First-principles data

- C2H6/α-cristobalite SiO2(101) with 4.9 Si–CH3 nm⁻², molecular adsorbate, areal density 0.61 nm⁻²: r2SCAN+rVV10 (remark: not checked against measurements) E_slab+ads − E_slab − E_ads,free -0.19 eV
- Cl adatom on Br-terminated Si(100)-(2×1) (one Br per dimer atom), adsorbate loading of 0.85 per nm²: ωB97M-V//r2SCAN+rVV10 (remark: not checked against measurements) E_slab+ads − E_slab − E_ads,free -1.22 eV, adsorption energy with respect to 1/2 Cl2(g) 0.03 eV